DFT results

monoclinic Rh2Cm5O12 (C2/m, no. 12) | DFT (r2SCAN) | electrons per atom (filled shells, Rh 4d) 7.0 | band centre from the Fermi level (filled shells, Rh 4d) -3.58 eV | electrons per atom (filled shells, Cm 6d) 1.2 | band centre from the Fermi level (filled shells, Cm 6d) -3.69 eV | electrons per atom (filled shells, Cm 5f) 7.0 | band centre from the Fermi level (filled shells, Cm 5f) -1.58 eV
monoclinic Tl2KCsF4 (P2/m, no. 10) | DFT (r2SCAN) | electrons per atom (filled shells, Cs 5p) 5.9 | band centre from the valence band top (filled shells, Cs 5p) -6.59 eV | electrons per atom (filled shells, K 3p) 6.0 | band centre from the valence band top (filled shells, K 3p) -11.89 eV | electrons per atom (filled shells, Tl 6s) 1.8 | band centre from the valence band top (filled shells, Tl 6s) -2.92 eV
monoclinic Ac2C2I (C2/c, no. 15) | r²SCAN+rVV10 | electrons per atom (filled shells, Ac 6d) 2.0 | electrons per atom (filled shells, Ac 5f) 0.3 | band centre from the Fermi level (filled shells, Ac 5f) -3.49 eV | electrons per atom (filled shells, C 2p) 3.0 | electrons per atom (filled shells, I 5p) 5.1 | band centre from the Fermi level (filled shells, I 5p) -5.22 eV
Y3Zn3Ge2 (Cmcm) | DFT (r2SCAN) | electrons per atom (filled shells, Y 4d) 2.3 | band centre from the Fermi level (filled shells, Y 4d) -2.01 eV | electrons per atom (filled shells, Zn 3d) 9.9 | band centre from the Fermi level (filled shells, Zn 3d) -7.44 eV | electrons per atom (filled shells, Ge 4s) 1.5 | band centre from the Fermi level (filled shells, Ge 4s) -8.91 eV
Zr2TiNiPd3As4 (Pm) | DFT (r2SCAN) | electrons per atom (filled shells, Zr 4d) 3.1 | band centre from the Fermi level (filled shells, Zr 4d) -2.97 eV | electrons per atom (filled shells, Ti 3d) 2.9 | band centre from the Fermi level (filled shells, Ti 3d) -2.19 eV | electrons per atom (filled shells, Ni 3d) 8.9 | band centre from the Fermi level (filled shells, Ni 3d) -2.08 eV
tetragonal UPdNiO6 (P42nm, no. 102) | r²SCAN+U | electrons per atom (filled shells, U 5f) 2.4 | band centre from the valence band top (filled shells, U 5f) -2.12 eV | electrons per atom (filled shells, O 2p) 4.7 | band centre from the valence band top (filled shells, O 2p) -2.85 eV
KFeInH6 (P312) | DFT (r2SCAN) | electrons per atom (filled shells, K 3p) 6.0 | band centre from the valence band top (filled shells, K 3p) -14.28 eV | electrons per atom (filled shells, Fe 3d) 7.2 | band centre from the valence band top (filled shells, Fe 3d) -0.89 eV | electrons per atom (filled shells, In 5s) 1.0 | band centre from the valence band top (filled shells, In 5s) -6.10 eV
tetragonal Zn2GeSe4 (I-42m, no. 121) | DFT (r2SCAN) | electrons per atom (filled shells, Zn 3d) 10 | band centre from the valence band top (filled shells, Zn 3d) -6.34 eV | electrons per atom (filled shells, Ge 4s) 1.3 | band centre from the valence band top (filled shells, Ge 4s) -9.54 eV | electrons per atom (filled shells, Ge 4p) 2.3 | electrons per atom (filled shells, Se 4p) 4.8
triclinic C13H13F3N2O4S (P-1, no. 2) | r²SCAN+rVV10 | electrons per atom (filled shells, C 2p) 2.7 | band centre from the valence band top (filled shells, C 2p) -4.62 eV | electrons per atom (filled shells, H 1s) 0.7 | band centre from the valence band top (filled shells, H 1s) -5.09 eV | electrons per atom (filled shells, O 2p) 4.8 | band centre from the valence band top (filled shells, O 2p) -2.65 eV
monoclinic Y3SiTe2 (C2/c, no. 15) | r²SCAN+rVV10 | electrons per atom (filled shells, Te 5p) 4.5 | band centre from the Fermi level (filled shells, Te 5p) -4.18 eV
orthorhombic PtAm (Cmcm, no. 63) | DFT (r2SCAN) | electrons per atom (filled shells, Am 6d) 1.9 | band centre from the Fermi level (filled shells, Am 6d) -2.91 eV | electrons per atom (filled shells, Am 5f) 6.6 | band centre from the Fermi level (filled shells, Am 5f) -0.49 eV | electrons per atom (filled shells, Pt 5d) 8.9 | band centre from the Fermi level (filled shells, Pt 5d) -3.19 eV
Y3Ru2Sn7 (Cmmm) | DFT (r2SCAN) | electrons per atom (filled shells, Sn 5p) 2.7 | band centre from the Fermi level (filled shells, Sn 5p) -3.15 eV
orthorhombic CrSr3P3 (Cmce, no. 64) | r²SCAN+rVV10 | electrons per atom (filled shells, Cr 3d) 5.0 | band centre from the valence band top (filled shells, Cr 3d) -2.20 eV | electrons per atom (filled shells, P 3p) 4.6 | band centre from the valence band top (filled shells, P 3p) -2.09 eV
CsPbYBr6 (P312) | r²SCAN+rVV10 | electrons per atom (filled shells, Br 4p) 5.5 | band centre from the valence band top (filled shells, Br 4p) -1.46 eV
monoclinic Pt2Ba3As4 (C2/m, no. 12) | r²SCAN+rVV10 | electrons per atom (filled shells, As 4p) 4.0 | band centre from the Fermi level (filled shells, As 4p) -3.16 eV
monoclinic Ti4GeSi3 (P21/m, no. 11) | DFT (r2SCAN) | electrons per atom (filled shells, Si 3p) 3.0 | band centre from the Fermi level (filled shells, Si 3p) -3.95 eV